DFT results

Y<sub>2</sub>Pt<sub>3</sub>Si [R-3m] by optB88-vdW -> density of states within about 0.2 eV of the Fermi level 0.413 states/eV per atom
Ti<sub>3</sub>C [R-3c], in the unit cell of Ti<sub>3</sub>O by mBEEF -> density of states within about 0.2 eV of the Fermi level 0.714 states/eV per atom
ZrRhPdAu [Pmmm] by MGGAC -> density of states within about 0.2 eV of the Fermi level 0.232 states/eV per atom, mean Fermi velocity 3.330 10⁵ m/s
ScTiSnN [P6<sub>3</sub>mc] by r2SCAN -> density of states within about 0.2 eV of the Fermi level 0.469 states/eV per atom
HfTa3CN3 [P3m1] by r2SCAN -> density of states within about 0.2 eV of the Fermi level 0.357 states/eV per atom
Ca<sub>2</sub>PtAu [P4/mmm] by HSE06 (remark: doubtful) -> density of states within about 0.2 eV of the Fermi level 0.331 states/eV per atom
Rb<sub>2</sub>AgBr<sub>3</sub>Cl [Amm2] by LDA -> density of states within about 0.2 eV of the Fermi level 0.478 states/eV per atom
BaCu<sub>2</sub>P<sub>2</sub> [I4/mmm] by TM -> density of states within about 0.2 eV of the Fermi level 0.484 states/eV per atom